DFT results

Formula  Case  Functional  Remark  Result
substitutional Cl at the O site in amorphous InGaZnO4 quenched at 270 K/ps  at the oxygen site bound to zinc at 1.87 and 1.98 Å and to indium at 2.08 and 2.22 Å prior to defect formation  DD-PBE0  a learned potential made the glass; not checked against measurements; one site in one model; includes a lasting rearrangement of the glass  O-vacancy filling reaction energy vs. ½Cl2 (q_empty = 0, q_filled = +1, E_F at CBM, favorable below zero) -1.72 eV; O-vacancy filling reaction energy vs. ½Cl2 (q_empty = +2, q_filled = +1, E_F at CBM, favorable below zero) -3.28 eV
F on O's site in amorphous In-Ga-Zn oxide (In:Ga:Zn = 10:1:1)  at an O site originally bonded to Zn at 2.03 Å, In at 2.13 Å, In at 2.16 Å, In at 2.37 Å  HISS  a learned potential made the glass; not checked against measurements; one site in one model  O-vacancy filling reaction energy vs. ½F2 (q_empty = 0, q_filled = +1, E_F at CBM, favorable below zero) -4.29 eV; O-vacancy filling reaction energy vs. ½F2 (q_empty = +2, q_filled = +1, E_F at CBM, favorable below zero) -4.28 eV